First-principles data

formula & space group & system & method & remark & result \\
\hline
ZnO & - & (110)-oriented slab, ~10 Å thick, outermost Zn replaced by Ni & GGA-PBE & - & ionization potential 5.13 eV \\
Zr$_{2}$HfS$_{6}$ & P-3m1 & (0001) facet, 8.7 Å thick film & GGA-PBEsol & - & computed smallest direct gap 0.394 eV \\
hcp Rh & - & (11-20) facet, 6.8 Å thick film & rev-vdW-DF2 & doubtful: it includes the strain energy of another functional's geometry & surface energy 2.81 J/m2 \\
Lu$_{2}$Y$_{2}$SO$_{5}$ & C2 & - & GGA-PBE & - & volume 16.1 Å³/atom \\
Ge2TeSe & - & sheet & HSE06@PBE & - & ionization potential 4.56 eV \\
NiCoSi$_{2}$ & Pmn2$_{1}$ & substitutional Zn on the Ni site (ZnNi), doped with 25% zinc & LDA & - & density of states within about 0.4 eV of the Fermi level 0.341 states/eV per atom \\
FeTiSb$_{4}$ & I422 & - & WC & doubtful: it includes the strain energy of another functional's geometry & formation energy -0.11 eV/atom \\
SnAlMg$_{6}$ & P-6m2 & - & GGA-PBE & doubtful & energy of mixing from Mg3Sn and Mg3Al in the P63/mmc structure 1.801 meV/atom \\